First-principles data

Within r2SCAN+rVV10//rev-vdW-DF2, the reaction Ru(cod)(CO)3* → Ru(cyclo[CCH2CH2CHCHCH2CH2CH])(CO)3* + H* on Ru(0001) (cod: 1,5-cyclooctadiene) (remark: this method puts whole depositions too far uphill; a ligand is bound by another atom than usual) is found to have a ΔE_rxn (species adsorbed separately) of -0.44 eV.

Within r2SCAN+rVV10//rev-vdW-DF2, the Ta(CH3)3Cl2* + Al(CH3)2* → Ta(CH3)3Cl* + Al(CH3)2Cl* step on the (110) surface of Al3Ta with Al termination (remark: this method puts whole depositions too far uphill; an adsorbed state has a lower form, perhaps behind a barrier) is found to have a ΔE_rxn (species adsorbed separately) of -2.38 eV.

Within rev-vdW-DF2, MoO2(C2H5)Cl* dissociation to MoO2(C2H4)Cl* + H* at the (110) surface of molybdenum (remark: this method puts whole depositions too far uphill) is found to have a ΔE_rxn (species adsorbed separately) of -0.70 eV.

Within r2SCAN+rVV10//rev-vdW-DF2, the conversion of adsorbed Mo(NH2)F4 to adsorbed Mo(HF)(NH)F3 on Mo/N-terminated β-Mo2N(001) (remark: this method puts whole depositions too far uphill; may include the slab's own magnetism) is found to have a ΔE_rxn (species adsorbed separately) of 1.46 eV.

The reaction O-Hf(NMe2)3* + O3 → O-Hf(NMe2)2(NMeCH2-OOOH)* (oxidant's insertion; following O-H* + Hf(NMe2)4 → O-Hf(NMe2)3* + HNMe2; the grafted Hf is bonded to two O of the surface) on hydroxylated (-111) surface of monoclinic HfO2, bearing 2.3 terminal and 2.3 bridging OH groups per square nanometre (lateral cell area of 1.31 nm²) was studied in ωB97M-V//r2SCAN+rVV10 (remark: not checked against measurements), where its energy of the product relative to the separated reactants equals -2.70 eV.

Within r2SCAN on r2SCAN+rVV10 geometries, the reaction Si-O + H2 → Si-H + H-O of one molecule with one Si-O bond in amorphous SiO2 with one OH group to six Si (modelled as Si36O75H6) (at one 1.62 Å bond picked as typical, with the attacked Si bonded to 4 O, and the leaving O to 2 Si at an angle of 131° to the bond) (remark: the same calculation in r2SCAN+rVV10 missed its lab check on reaction energies; the glass is a bond-switching model) is found to have an energy of the product minus that of the free molecule plus the empty glass of 1.49 eV.

The etch step *Pt + *O → PtO(g) (the Pt is an adatom, and takes O from the terrace) on Pt(111) with 0.9 O per nm² on its terrace (1.07 nm² cell) was studied in r2SCAN+rVV10 (remark: not checked against measurements; its electronic state is in doubt; the open-shell product is less sure), where its reaction energy with the separated products as the final state equals 3.98 eV and its desorption energy of the gas-phase product from its most stable adsorbed configuration found equals 4.04 eV.

The reaction [C3H4F3S]* + MoCl5 → Cl* + [C3H4F3S]MoCl4 at a full inhibitor layer of CF3C2H4SH (bound by CF3C2H4SH + NH2* → C3H4SF3* + NH3; 3.4 per nm²) on amorphous Si3N4 with surface densities of 4.3 NH2 and 4.3 NH per nm² (slab cell with a surface area of 1.16 nm²) was studied in rev-vdW-DF2//r2SCAN+rVV10 (remark: not checked against measurements; its edge-sharing tetrahedra may be unusually reactive; one patch of a glass that a learned potential made; the slab has a lower form), where its final-state energy with products adsorbed, relative to reactants at infinite separation equals -1.00 eV.

Within rev-vdW-DF2//r2SCAN+rVV10, the etch step *TiF2 + *O + HF(g) + H2O(g) → *TiF2-F + *O-H + H2O(g) (HF splitting its H-F bond over TiF2 and O, with H2O as the proton's relay) on fluorinated anatase TiO2(101), with 5.2 terminal F and 5.2 bridging F per nm² (A = 1.16 nm² per surface cell) (remark: not checked against measurements; the product is barely a minimum) is found to have a ΔE_rxn (separated reactants → adsorbed products, before desorption) of -0.04 eV and a desorption energy of the product molecule of 0.67 eV.

Within optB88-vdW//rev-vdW-DF2, the reaction Ir(cod)(Cp)* → Ir(cyclo[CCH2CH2CHCHCH2CH2CH])(Cp)* + H* on Ir(211) (cod: 1,5-cyclooctadiene) (remark: this method puts whole depositions too far uphill) is found to have a ΔE_rxn (species adsorbed separately) of -2.94 eV.

Within optB88-vdW//rev-vdW-DF2, SiBr3N(CH3)2(ads) → SiBr2N(CH3)2(ads) + Br(ads) on Si-terminated TaSi2(10-12) (remark: not checked against measurements) is found to have a ΔE_rxn (species adsorbed separately) of -1.46 eV.

the reaction Ni(CH2CHCH2)(Cp)* + H* → Ni(CH2CHCH2)* + CpH* on Si-terminated NiSi2(111) was studied in RPBE//rev-vdW-DF2 (remark: this method puts whole depositions too far uphill), where its ΔE_rxn (species adsorbed separately) equals -1.45 eV.

dissociation of adsorbed WO2F into WOF* and O* on Si-terminated t-WSi2(112) (tetragonal) was studied in rev-vdW-DF2 (remark: this method puts whole depositions too far uphill; the surface itself rearranges), where its ΔE_rxn (species adsorbed separately) equals 0.07 eV.

the reaction Co(Me-amd)* + O* → Co(CH3NC(CH3)NCH2)* + OH* on Co(0001) (Me-amd: N,N'-dimethylacetamidinate) was studied in RPBE//rev-vdW-DF2 (remark: this method puts whole depositions too far uphill), where its ΔE_rxn (species adsorbed separately) equals -0.17 eV.

Within HSE06-D3(BJ)//r2SCAN+rVV10 with a CCSD(T) cluster correction, the etch step (*Si)3Si• + BCl3(g) → (*Si)3SiCl + BCl2(g) (the dangling bond taking Cl from BCl3) on Si(111), with one H on each top Si atom (1.15 nm² cell) (remark: not checked against measurements) is found to have an energy of the separated products relative to the separated reactants of 0.81 eV, a ΔE (separated reactants → adsorbed products) of 0.56 eV and a desorption energy E_des of the volatile product of 0.26 eV.

The reaction Si-O + NH3 → Si-NH2 + H-O of one molecule with one Si-O bond in porous OSG low-k dielectric (SiCOH) with Si:CH3 = 3:2 (represented by Si27C18O45H54) (local geometry of one 1.63 Å bond selected for low product-state energy: target Si linked to 3 O and 1 C, outgoing O to 2 Si with a bridging angle of 138°) was studied in r2SCAN on r2SCAN+rVV10 geometries (remark: the same calculation in r2SCAN+rVV10 missed its lab check on reaction energies; the glass is a bond-switching model), where its energy of the product minus that of the free molecule plus the empty glass equals 0.29 eV.